Computed values

| formula | method | remark | result |
|---|---|---|---|
| film of orthorhombic CrB(010) on cubic YSb(100) | r²SCAN+rVV10 | - | work of separation 2.47 J m⁻²; shortest nearest-neighbour distance across the interface 2.63 Å; Φ(CrB) − Φ(YSb) 0.148 eV |
| Im-3m Ta(110) on I41/a ZrGeO4(001), fit 2 | r²SCAN+rVV10 | this method failed a lab check: work of separation | work of separation 3.07 J m⁻² |